r2SCAN meta-GGA run on PdHf2Sb in P21/m finished: reflectance (450 nm) = 41 %, reflectance (550 nm) = 42 %, reflectance (633 nm) = 44 %, reflectance (650 nm) = 44 %
r2SCAN meta-GGA run on Sn3AlMg4Sr2 in P-4m2 finished: wavelength (dip in reflectance) = 660 nm, reflectance (dip in reflectance) = 42 %
r²SCAN shifted to the HSE06 gap + spin-orbit coupling run on Ca2PoF2 in I4/mmm finished: refractive index at 589 nm (across c) = 2.82, refractive index at 589 nm (along c) = 2.26
r2SCAN meta-GGA run on ZrCo3Si2 in C2/m finished: mean Bader basin volume (Zr) = 13.2 Å³, mean Bader basin volume (Co) = 12.7 Å³, mean Bader basin volume (Si) = 12.8 Å³